Computed values

compound; symmetry; theory; mean distance from the Ru site to its 13 nearest neighbours [Å]
CoRuGeSi; P21; PBE; 2.704